Simulation summary

With SOGGA, we obtain for Na2GeN2 [No. 139] ((100) biaxial strain, ε = +0.75%) a lowest optical-branch frequency at the BZ center (negative for an imaginary mode) of 95.17 1/cm.
Calculations on BaNi2Si2N [No. 139] with DFT (r2SCAN) yield a lowest optical-branch frequency at the BZ center (negative for an imaginary mode) of 138.8 1/cm.
Calculations on Rb2Mg2AsSb [No. 99] with DFT (PBEsol) yield a lowest optical-branch frequency at the BZ center (negative for an imaginary mode) of 64.55 1/cm.
Calculations on VPd [No. 123] with DFT-LDA yield a lowest optical-branch frequency at the BZ center (negative for an imaginary mode) of 172.3 1/cm.
Calculations on Mg4RhPd2Au [R-3m] (-1% uniaxial strain along [0001]) with DFT (r2SCAN) yield a lowest optical-branch frequency at the BZ center (negative for an imaginary mode) of 78.74 1/cm.
Calculations on ordered CdS0.75Se0.25 [No. 25] with SOGGA yield a lowest optical-branch frequency at the BZ center (negative for an imaginary mode) of 41.19 1/cm.
Calculations on WMoPtAl [F-43m] with DFT (PBEsol) yield a lowest optical-branch frequency at the BZ center (negative for an imaginary mode) of 130.9 1/cm.
With AM05, we obtain for Y3InN [No. 221] a lowest optical-branch frequency at the BZ center (negative for an imaginary mode) of 113.5 1/cm.